Relaxed structures from a DFT study of C on Ge's site next to Ga on Ge's site in Ge (Fd-3m)

They can include metastable forms and reference structures, such as a clean host or a free molecule. Learned potentials proposed many of the starting structures, and made any amorphous part.

A periodic cell (CGaGe254, charge -1), relaxed in HSE06:
256
Lattice="-11.372 11.372 11.372 11.372 -11.372 11.372 11.372 11.372 -11.372" pbc="T T T"
Ge 8.557 8.557 -8.531
Ge 7.125 7.125 -7.11
Ge 12.797 7.114 -7.112
Ge 9.998 9.998 -7.118
Ge 7.114 12.798 -7.112
Ge 8.533 5.691 -5.685
Ge 14.217 5.689 -5.688
Ge 5.691 8.533 -5.685
Ge 11.382 8.545 -5.694
Ge 8.545 11.382 -5.694
Ge 5.688 14.217 -5.688
Ge 7.107 4.268 -4.261
Ge 12.795 4.266 -4.268
Ge 4.268 7.107 -4.261
Ge 9.958 7.119 -4.272
Ge 7.119 9.958 -4.272
Ge 4.266 12.795 -4.267
Ge 11.375 5.691 -2.851
Ge 5.69 11.375 -2.851
Ge 2.843 2.843 -2.829
Ge 8.495 2.844 -2.808
Ge 14.215 2.842 -2.844
Ge 5.687 5.687 -2.839
Ge 2.844 8.495 -2.808
Ge 8.532 8.532 -2.847
Ge 2.842 14.215 -2.844
Ge 7.048 1.435 -1.36
Ge 12.791 1.422 -1.421
Ge 4.268 4.269 -1.41
Ge 9.953 4.27 -1.426
Ge 15.637 4.265 -1.422
Ge 1.435 7.048 -1.36
Ge 7.112 7.112 -1.422
Ge 12.796 7.13 -1.444
Ge 4.269 9.953 -1.426
Ge 9.958 9.958 -1.434
Ge 1.422 12.791 -1.421
Ge 7.129 12.796 -1.444
Ge 4.265 15.637 -1.422
Ge 8.514 0.011 0.01
Ge 11.368 2.843 0.001
Ge 17.06 2.842 0
Ge 8.532 5.683 -0.006
Ge 14.213 5.697 -0.012
Ge 0.01 8.514 0.01
Ge 5.682 8.533 -0.006
Ge 11.371 8.533 -0.005
Ge 2.843 11.368 0.001
Ge 8.533 11.371 -0.005
Ge 5.697 14.213 -0.012
Ge 2.842 17.06 0
Ge 2.834 0.068 0.068
Ge 0.068 2.835 0.068
Ge 5.608 2.862 0.092
Ge 2.862 5.609 0.091
Ge 7.048 -1.359 1.435
Ge 12.791 -1.42 1.421
Ge 9.94 1.43 1.43
Ge 15.635 1.418 1.418
Ge 21.327 1.414 1.414
Ge 7.098 4.295 1.426
Ge 12.792 4.271 1.416
Ge -1.36 7.048 1.435
Ge 4.295 7.098 1.426
Ge 9.946 7.109 1.417
Ge 1.43 9.941 1.43
Ge 7.109 9.947 1.417
Ge -1.42 12.791 1.421
Ge 4.27 12.792 1.416
Ge 1.418 15.635 1.418
Ge 1.414 21.327 1.414
Ge 4.034 1.625 1.625
Ge 1.625 4.034 1.624
Ge 2.843 -2.828 2.843
Ge 8.495 -2.807 2.843
Ge 14.215 -2.843 2.841
Ge 11.368 0.002 2.843
Ge 17.06 0.001 2.842
Ge 0.068 0.068 2.834
Ge -2.829 2.843 2.843
C 2.804 2.805 2.804
Ge 8.505 2.844 2.844
Ge 14.213 2.844 2.843
Ge 11.366 5.684 2.842
Ge -2.808 8.495 2.843
Ge 2.844 8.505 2.844
Ge 8.498 8.499 2.847
Ge 0.001 11.368 2.843
Ge 5.684 11.366 2.842
Ge 11.363 11.363 2.844
Ge -2.844 14.215 2.841
Ge 2.844 14.214 2.843
Ge 0.001 17.06 2.842
Ge 5.608 0.092 2.861
Ge 0.091 5.609 2.861
Ge 5.591 5.592 2.86
Ge 1.624 1.625 4.034
Ga 4.023 4.024 4.023
Ge 7.05 7.05 4.237
Ge 7.107 -4.26 4.268
Ge 12.795 -4.267 4.265
Ge 4.268 -1.41 4.268
Ge 9.953 -1.425 4.269
Ge 15.637 -1.422 4.265
Ge 7.098 1.427 4.294
Ge 12.792 1.417 4.27
Ge -1.41 4.269 4.268
Ge 9.938 4.261 4.26
Ge 15.635 4.269 4.269
Ge -4.261 7.107 4.268
Ge 1.427 7.098 4.294
Ge 12.79 7.106 4.263
Ge 4.261 9.938 4.26
Ge 9.933 9.933 4.259
Ge -1.425 9.953 4.269
Ge -4.267 12.795 4.265
Ge 1.417 12.792 4.27
Ge 7.106 12.79 4.263
Ge -1.422 15.637 4.264
Ge 4.269 15.636 4.269
Ge 2.862 0.092 5.608
Ge 0.092 2.862 5.608
Ge 5.592 2.86 5.591
Ge 2.86 5.592 5.592
Ge 8.533 -5.685 5.69
Ge 14.217 -5.688 5.688
Ge 11.375 -2.85 5.69
Ge 5.687 -2.838 5.687
Ge 8.532 -0.005 5.682
Ge 14.213 -0.011 5.697
Ge 11.366 2.843 5.684
Ge -2.839 5.687 5.687
Ge 8.504 5.678 5.677
Ge 14.214 5.696 5.695
Ge -5.685 8.533 5.69
Ge -0.005 8.533 5.682
Ge 5.677 8.504 5.677
Ge 11.365 8.524 5.685
Ge -2.85 11.375 5.69
Ge 2.843 11.366 5.684
Ge 8.524 11.365 5.685
Ge -5.688 14.217 5.688
Ge -0.011 14.213 5.697
Ge 5.696 14.214 5.695
Ge 1.435 -1.359 7.047
Ge -1.36 1.435 7.048
Ge 7.05 4.238 7.049
Ge 4.238 7.05 7.049
Ge 7.125 -7.109 7.124
Ge 12.797 -7.112 7.113
Ge 4.268 -4.26 7.106
Ge 9.958 -4.271 7.119
Ge 7.112 -1.422 7.111
Ge 12.796 -1.444 7.129
Ge 4.295 1.427 7.097
Ge 9.946 1.417 7.108
Ge -4.261 4.268 7.106
Ge 1.426 4.295 7.098
Ge 12.79 4.264 7.106
Ge -7.11 7.125 7.124
Ge -1.422 7.112 7.111
Ge 9.935 7.097 7.097
Ge 1.417 9.947 7.108
Ge 7.097 9.935 7.097
Ge 12.789 9.949 7.106
Ge -4.271 9.958 7.119
Ge -7.112 12.798 7.113
Ge -1.444 12.796 7.129
Ge 4.264 12.79 7.106
Ge 9.948 12.789 7.107
Ge 5.691 -5.685 8.532
Ge 11.382 -5.694 8.545
Ge 2.844 -2.807 8.495
Ge 8.532 -2.846 8.531
Ge 0.01 0.01 8.514
Ge 5.682 -0.005 8.532
Ge 11.371 -0.005 8.532
Ge -2.808 2.844 8.495
Ge 2.844 2.844 8.504
Ge 8.498 2.847 8.498
Ge -5.685 5.691 8.532
Ge -0.006 5.683 8.532
Ge 5.677 5.678 8.503
Ge 11.364 5.686 8.523
Ge -2.846 8.532 8.532
Ge 2.847 8.499 8.498
Ge 8.524 8.524 8.523
Ge -5.694 11.382 8.545
Ge -0.005 11.371 8.532
Ge 5.686 11.365 8.523
Ge 11.369 11.37 8.527
Ge 8.557 -8.53 8.557
Ge -8.531 8.557 8.557
Ge 1.43 1.43 9.94
Ge 7.108 1.417 9.946
Ge 4.261 4.261 9.937
Ge 9.933 4.26 9.932
Ge 1.417 7.109 9.946
Ge 7.097 7.097 9.935
Ge 12.789 7.107 9.948
Ge 4.26 9.933 9.932
Ge 9.945 9.946 9.945
Ge 7.107 12.789 9.948
Ge 9.998 -7.118 9.998
Ge 7.119 -4.271 9.958
Ge 4.269 -1.425 9.952
Ge 9.958 -1.433 9.958
Ge -1.425 4.27 9.953
Ge -4.271 7.119 9.958
Ge -7.118 9.999 9.998
Ge -1.434 9.958 9.958
Ge 8.545 -5.694 11.381
Ge 5.69 -2.85 11.374
Ge 2.843 0.002 11.368
Ge 8.533 -0.004 11.371
Ge 0.001 2.843 11.368
Ge 5.684 2.843 11.365
Ge 11.363 2.844 11.362
Ge -2.85 5.691 11.374
Ge 2.843 5.684 11.365
Ge 8.524 5.686 11.364
Ge -5.694 8.545 11.381
Ge -0.005 8.533 11.371
Ge 5.686 8.524 11.364
Ge 11.369 8.527 11.369
Ge 2.844 11.363 11.363
Ge 8.527 11.37 11.369
Ge 7.114 -7.112 12.797
Ge 4.266 -4.267 12.795
Ge 1.422 -1.42 12.79
Ge 7.129 -1.443 12.795
Ge -1.42 1.422 12.79
Ge 4.27 1.417 12.791
Ge -4.267 4.266 12.795
Ge 1.417 4.271 12.791
Ge 7.106 4.264 12.789
Ge -7.112 7.114 12.797
Ge -1.444 7.13 12.796
Ge 4.264 7.106 12.789
Ge 9.948 7.107 12.789
Ge 7.107 9.949 12.789
Ge 5.688 -5.688 14.217
Ge 2.842 -2.843 14.215
Ge 5.697 -0.011 14.213
Ge -2.844 2.842 14.215
Ge 2.844 2.844 14.213
Ge -5.688 5.689 14.217
Ge -0.011 5.697 14.213
Ge 5.696 5.696 14.214
Ge 4.265 -1.422 15.637
Ge 1.418 1.418 15.635
Ge -1.422 4.265 15.637
Ge 4.269 4.269 15.635
Ge 2.842 0.001 17.059
Ge 0.001 2.843 17.059
Ge 1.414 1.414 21.327

A periodic cell (CGaGe254, charge -1), relaxed in r2SCAN:
256
Lattice="-11.352 11.352 11.352 11.352 -11.352 11.352 11.352 11.352 -11.352" pbc="T T T"
Ge 12.763 9.938 -9.94
Ge 8.54 8.541 -8.515
Ge 7.11 7.112 -7.097
Ge 12.773 7.101 -7.099
Ge 9.978 9.979 -7.105
Ge 7.1 12.775 -7.099
Ge 8.516 5.68 -5.675
Ge 14.19 5.678 -5.677
Ge 5.679 8.518 -5.675
Ge 11.36 8.529 -5.683
Ge 8.528 11.361 -5.683
Ge 5.677 14.192 -5.677
Ge 7.093 4.26 -4.253
Ge 12.771 4.258 -4.259
Ge 4.259 7.094 -4.253
Ge 9.939 7.106 -4.263
Ge 7.105 9.94 -4.263
Ge 4.257 12.772 -4.259
Ge 2.837 2.838 -2.824
Ge 8.48 2.838 -2.803
Ge 14.188 2.837 -2.838
Ge 5.676 5.677 -2.834
Ge 11.353 5.68 -2.845
Ge 2.837 8.481 -2.803
Ge 8.515 8.516 -2.84
Ge 5.679 11.354 -2.845
Ge 7.035 1.431 -1.359
Ge 12.767 1.419 -1.417
Ge 4.259 4.261 -1.407
Ge 9.933 4.261 -1.422
Ge 15.608 4.257 -1.419
Ge 1.43 7.037 -1.358
Ge 7.097 7.099 -1.419
Ge 12.771 7.116 -1.44
Ge 4.26 9.935 -1.422
Ge 9.939 9.94 -1.43
Ge 1.418 12.768 -1.417
Ge 7.115 12.773 -1.44
Ge 4.256 15.609 -1.419
Ge 8.498 0.01 0.01
Ge 11.347 2.838 0.002
Ge 17.028 2.837 0.001
Ge 8.516 5.672 -0.004
Ge 14.187 5.687 -0.01
Ge 0.008 8.499 0.01
Ge 5.671 8.517 -0.004
Ge 11.35 8.517 -0.004
Ge 2.837 11.348 0.002
Ge 8.516 11.351 -0.004
Ge 5.686 14.188 -0.011
Ge 2.836 17.029 0.001
Ge 2.829 0.067 0.067
Ge 0.066 2.83 0.067
Ge 5.6 2.856 0.089
Ge 2.855 5.601 0.089
Ge 7.036 -1.359 1.432
Ge 12.767 -1.418 1.42
Ge 9.921 1.427 1.428
Ge 15.606 1.415 1.416
Ge 21.289 1.412 1.412
Ge 7.083 4.287 1.425
Ge 12.767 4.263 1.415
Ge -1.36 7.036 1.432
Ge 4.285 7.085 1.425
Ge 9.928 7.096 1.415
Ge 15.609 7.093 1.421
Ge 1.426 9.923 1.428
Ge 7.094 9.929 1.415
Ge -1.419 12.768 1.42
Ge 4.261 12.769 1.415
Ge 1.414 15.607 1.416
Ge 7.091 15.61 1.421
Ge 4.032 1.619 1.619
Ge 1.618 4.033 1.62
Ge 2.837 -2.824 2.838
Ge 8.48 -2.804 2.839
Ge 14.189 -2.839 2.837
Ge 11.347 0.001 2.839
Ge 17.028 0.001 2.838
Ge 0.066 0.067 2.83
Ge -2.825 2.838 2.838
C 2.804 2.805 2.805
Ge 8.489 2.839 2.839
Ge 14.187 2.838 2.839
Ge 11.344 5.674 2.838
Ge -2.805 8.48 2.839
Ge 2.838 8.49 2.839
Ge 8.482 8.483 2.842
Ge 14.187 8.513 2.838
Ge 0 11.348 2.838
Ge 5.673 11.345 2.838
Ge 11.341 11.343 2.839
Ge 2.837 14.188 2.839
Ge 8.512 14.189 2.838
Ge -0.001 17.029 2.838
Ge 5.6 0.089 2.857
Ge 0.088 5.601 2.857
Ge 5.579 5.58 2.856
Ge 1.618 1.619 4.033
Ga 4.02 4.022 4.023
Ge 7.035 7.037 4.23
Ge 7.093 -4.254 4.261
Ge 12.771 -4.26 4.258
Ge 4.259 -1.408 4.261
Ge 9.933 -1.423 4.262
Ge 15.608 -1.419 4.258
Ge 7.084 1.424 4.287
Ge 12.767 1.414 4.263
Ge -1.409 4.261 4.261
Ge 9.919 4.253 4.254
Ge 15.607 4.261 4.262
Ge -4.255 7.094 4.261
Ge 1.423 7.085 4.287
Ge 12.766 7.094 4.257
Ge -1.424 9.935 4.262
Ge 4.252 9.92 4.254
Ge 9.914 9.915 4.253
Ge 1.413 12.769 4.263
Ge 7.092 12.767 4.257
Ge -1.421 15.609 4.258
Ge 4.26 15.608 4.262
Ge 2.855 0.089 5.602
Ge 0.088 2.857 5.602
Ge 5.579 2.856 5.581
Ge 2.854 5.58 5.581
Ge 8.516 -5.675 5.681
Ge 14.19 -5.678 5.679
Ge 5.676 -2.834 5.677
Ge 11.353 -2.845 5.68
Ge 8.516 -0.005 5.673
Ge 14.187 -0.011 5.687
Ge 11.344 2.838 5.675
Ge -2.835 5.677 5.678
Ge 8.487 5.667 5.668
Ge 14.187 5.685 5.686
Ge -5.677 8.518 5.681
Ge -0.006 8.517 5.673
Ge 5.666 8.488 5.668
Ge 11.343 8.509 5.676
Ge 2.836 11.346 5.675
Ge 8.507 11.344 5.676
Ge -2.847 11.354 5.68
Ge -5.68 14.192 5.679
Ge -0.013 14.188 5.687
Ge 5.684 14.189 5.686
Ge 1.43 -1.359 7.037
Ge -1.36 1.431 7.037
Ge 7.035 4.23 7.037
Ge 4.229 7.036 7.037
Ge 7.11 -7.097 7.112
Ge 12.773 -7.099 7.101
Ge 4.259 -4.254 7.095
Ge 9.939 -4.264 7.107
Ge 7.098 -1.419 7.099
Ge 12.771 -1.441 7.117
Ge 4.286 1.424 7.085
Ge 9.928 1.415 7.096
Ge -4.255 4.26 7.095
Ge 1.423 4.287 7.085
Ge 12.766 4.256 7.094
Ge -7.098 7.111 7.112
Ge -1.42 7.099 7.099
Ge 9.916 7.084 7.085
Ge -4.265 9.94 7.107
Ge 1.414 9.929 7.096
Ge 7.083 9.917 7.085
Ge 12.765 9.931 7.095
Ge -7.101 12.775 7.101
Ge -1.442 12.772 7.117
Ge 4.255 12.767 7.094
Ge 9.93 12.766 7.095
Ge 8.54 -8.516 8.542
Ge 5.679 -5.675 8.518
Ge 11.36 -5.684 8.53
Ge 2.837 -2.804 8.481
Ge 8.515 -2.841 8.517
Ge 0.009 0.009 8.5
Ge 5.671 -0.005 8.517
Ge 11.35 -0.005 8.518
Ge -2.805 2.838 8.481
Ge 2.838 2.839 8.49
Ge 8.482 2.842 8.483
Ge 14.187 2.838 8.514
Ge -5.676 5.68 8.518
Ge -0.006 5.672 8.518
Ge 5.666 5.667 8.489
Ge 11.343 5.676 8.509
Ge -8.517 8.541 8.542
Ge -2.842 8.516 8.517
Ge 2.841 8.483 8.483
Ge 8.507 8.509 8.509
Ge 5.674 11.344 8.509
Ge 11.348 11.349 8.513
Ge -5.685 11.361 8.53
Ge -0.006 11.351 8.518
Ge 12.763 -9.94 9.939
Ge 7.105 -4.264 9.941
Ge 4.26 -1.423 9.935
Ge 9.939 -1.431 9.941
Ge 1.426 1.427 9.923
Ge 7.094 1.415 9.929
Ge -1.424 4.261 9.935
Ge 4.252 4.253 9.92
Ge 9.914 4.252 9.915
Ge -4.265 7.106 9.94
Ge 1.414 7.096 9.929
Ge 7.083 7.085 9.918
Ge 12.765 7.094 9.931
Ge -1.432 9.94 9.94
Ge 4.251 9.915 9.915
Ge 9.926 9.928 9.928
Ge 7.093 12.766 9.932
Ge 9.978 -7.105 9.98
Ge -7.106 9.979 9.98
Ge 2.837 0.001 11.349
Ge 0 2.838 11.348
Ge 5.673 2.838 11.346
Ge 11.341 2.839 11.343
Ge 2.837 5.674 11.346
Ge 8.507 5.676 11.345
Ge 5.675 8.509 11.345
Ge 11.348 8.512 11.35
Ge 2.838 11.343 11.343
Ge 8.511 11.349 11.35
Ge 8.528 -5.684 11.362
Ge 5.678 -2.845 11.355
Ge 8.516 -0.004 11.352
Ge -2.846 5.68 11.355
Ge -5.685 8.529 11.361
Ge -0.006 8.517 11.351
Ge 7.1 -7.099 12.775
Ge 1.418 -1.418 12.769
Ge 7.115 -1.441 12.773
Ge -1.419 1.419 12.769
Ge 4.261 1.414 12.769
Ge 1.413 4.263 12.769
Ge 7.092 4.256 12.767
Ge -7.101 7.101 12.775
Ge -1.442 7.116 12.773
Ge 4.255 7.094 12.767
Ge 9.93 7.094 12.767
Ge 7.093 9.931 12.767
Ge 5.677 -5.678 14.192
Ge 5.685 -0.011 14.188
Ge 2.837 2.838 14.189
Ge 8.512 2.838 14.189
Ge -5.679 5.678 14.192
Ge -0.012 5.687 14.189
Ge 5.684 5.685 14.189
Ge 4.256 -1.419 15.61
Ge 1.414 1.415 15.608
Ge 7.091 1.42 15.611
Ge -1.421 4.257 15.61
Ge 4.26 4.262 15.608
Ge 2.836 0.001 17.03
Ge -0.001 2.837 17.03
